At the WC level, CdHgSe2 (P-4m2) (+0.5% biaxial strain in the (001) plane) shows a lowest optical phonon at the zone centre (negative if imaginary) of 25.03 cm⁻¹. At the PBEsol level, PbZrO3 (Amm2) shows a lowest optical phonon at the zone centre (negative if imaginary) of -70.88 cm⁻¹. According to rigid-ion Morse (force field), Ba2SrTi3O9 (Cm) (remark: doubtful) has a lowest optical phonon at the zone centre (negative if imaginary) of 91.27 cm⁻¹. At the PET-OMat-S+D3(BJ) (machine-learned potential) level, GaAlPSb (R3m) shows a lowest optical phonon at the zone centre (negative if imaginary) of 62.73 cm⁻¹. According to PET-MAD-S 1.6+D3(BJ) (machine-learned potential), an ultrathin sheet of GaSe (uniaxially strained by +1.6% along a shortest lattice vector, transverse dimensions unchanged) has a lowest optical phonon at the zone centre (negative if imaginary) of 53.20 cm⁻¹. According to PBE+D3(BJ), BiSbS3 (R3m) has a lowest optical phonon at the zone centre (negative if imaginary) of 49.49 cm⁻¹. According to r2SCAN, TlBiS2 (R-3m) ((0001) biaxial strain, ε = +1.5%) has a lowest optical phonon at the zone centre (negative if imaginary) of 38.18 cm⁻¹. According to PET-OMAD-S (machine-learned potential), an ultrathin sheet of ZrTe2 (in-plane εxx = εyy = +1.5%) has a lowest optical phonon at the zone centre (negative if imaginary) of 98.31 cm⁻¹. According to GFN1-xTB (tight binding), ordered Ga0.5Al0.5As (P3m1) has a lowest optical phonon at the zone centre (negative if imaginary) of 43.35 cm⁻¹. According to PBEsol, YScInN3 (I4mm) (+1% biaxial strain in the (100) plane) has a lowest optical phonon at the zone centre (negative if imaginary) of 81.35 cm⁻¹. According to SevenNet-l3i5 (machine-learned potential), TaSbS5 (I4mm) has a lowest optical phonon at the zone centre (negative if imaginary) of -75.70 cm⁻¹. According to PET-OMat-S (machine-learned potential), LaReZn2 (P4/mmm) has a lowest optical phonon at the zone centre (negative if imaginary) of 90.99 cm⁻¹. At the PET-OMAD-S (machine-learned potential) level, SnCd2S3 (I4/mmm) shows a lowest optical phonon at the zone centre (negative if imaginary) of 45.32 cm⁻¹. According to PET-OMat-S (machine-learned potential), WVC2 (P3m1) has a lowest optical phonon at the zone centre (negative if imaginary) of 37.86 cm⁻¹. At the PBEsol level, Ca2GaTaO6 (I4/m) shows a lowest optical phonon at the zone centre (negative if imaginary) of -129.0 cm⁻¹, a mean electronic relative permittivity of 4.566, a long-wavelength refractive index (mean over directions) of 2.137 and a birefringence (extraordinary less ordinary index) of 0.033. According to PBE+D3(BJ), WSeTe (P63mc) (-2.25% biaxial strain in the (0001) plane, other dimensions held) has a lowest optical phonon at the zone centre (negative if imaginary) of 30.76 cm⁻¹ and a mean electronic relative permittivity of 15.68. According to r2SCAN, NiSi (Pmmn) has a lowest optical phonon at the zone centre (negative if imaginary) of 181.4 cm⁻¹. According to PBE+D3(BJ), ordered In0.75Ga0.25Se (P3m1) (-3% biaxial (0001) strain at constant perpendicular cell length) has a lowest optical phonon at the zone centre (negative if imaginary) of 20.70 cm⁻¹. At the MACE-MPA-0 (machine-learned potential) level, NbMoCo2Si2 (Pmn21) shows a lowest optical phonon at the zone centre (negative if imaginary) of 127.5 cm⁻¹. According to MACE-MPA-0 (machine-learned potential), α-MoSi2 (+1.5% biaxial (110) strain at constant perpendicular cell length) has a lowest optical phonon at the zone centre (negative if imaginary) of 230.6 cm⁻¹. At the PET-OMat-S (machine-learned potential) level, ordered Cd0.5Zn0.5O (R3m) (uniaxial strain ε = +3% along [0001]) shows a lowest optical phonon at the zone centre (negative if imaginary) of 68.49 cm⁻¹. According to bond-order (force field), Cd3SeTe2 (P3m1) (uniaxial [0001] strain of -3.6%, laterally clamped) has a lowest optical phonon at the zone centre (negative if imaginary) of 40.19 cm⁻¹. According to PBEsol, an ultrathin sheet of SnSe2 (in-plane εxx = εyy = -1.5%) has a lowest optical phonon at the zone centre (negative if imaginary) of 111.1 cm⁻¹. According to PET-MAD-S 1.6 (machine-learned potential), rocksalt InSb (uniaxial strain ε = -1% along [111]) has a lowest optical phonon at the zone centre (negative if imaginary) of 96.85 cm⁻¹.